First-principles data

| compound | functional | remark | d_min(W_ads-W_surf) [angstrom] | nearest surface W distance from adsorbate Br [angstrom] | nearest surface W distance from adsorbate O [angstrom] | tungsten–bromine bond length in the adsorbate [angstrom] | tungsten–oxygen bond length in the adsorbate [angstrom] |
|---|---|---|---|---|---|---|---|
| WOBr3 on W(110) | rev-vdW-DF2 | a bond is so stretched that an adsorbate may be little more than its pieces; some starts fell apart, so it may be short-lived | 2.65 | 2.68 | 2.01 | 2.50 | 1.84 |